[r2SCAN+rVV10] unsupported (001) nanosheet comprising 4 cationic layers of t-Hf0.5Zr0.5O2 (P42/nmc), indexed on a 3.6 × 3.6 × 5.2 Å cell, Hf and Zr in alternate planes, with 2 H2O taken up on each face per 26 Å² cell (remark: not checked against measurements; it may have no barrier to the lower form; sensitive to the arrangement of H; only metastable; the k-mesh can miss a band edge): depth of the valence band maximum below the higher of the two surface vacuum levels = 5.73 eV, ionization energy of the surface with the lower vacuum level = 5.16 eV, depth of the conduction band minimum below the higher of the two surface vacuum levels = 1.45 eV, χ (surface with lower E_vac) = 0.88 eV, calculated VBM–CBM gap (counting any surface states) = 4.28 eV
[HSE06 on r2SCAN+rVV10 geometries] unsupported (001) nanosheet comprising 6 cationic layers of t-HfO2 (P42/nmc), indexed on a 3.6 × 3.6 × 5.2 Å cell, with 1 × (O replaced by 2 F) on each face per 25 Å² cell (remark: not checked against measurements; the film left that phase as it relaxed, and what it became depends on the search; the k-mesh can miss a band edge): ionization energy averaged over both surfaces = 9.07 eV, mean electron affinity of the two faces = 2.93 eV, calculated VBM–CBM gap (counting any surface states) = 6.14 eV
[r2SCAN+rVV10] a free-standing (100) film of 6 cation layers cut from monoclinic (P21/c) ZrO2, with 2 HF taken up on each face per 28 Å² cell (remark: not checked against measurements; sensitive to the arrangement of H; the k-mesh can miss a band edge): ionization energy averaged over both surfaces = 7.94 eV, mean electron affinity of the two faces = 3.63 eV, calculated VBM–CBM gap (counting any surface states) = 4.31 eV